DFT results

According to r2SCAN meta-GGA, a (100)-oriented IrRh2Sn surface in I4/mmm, No. 139 (thickness t = 7.9 Å) has a work function of 4.88 eV.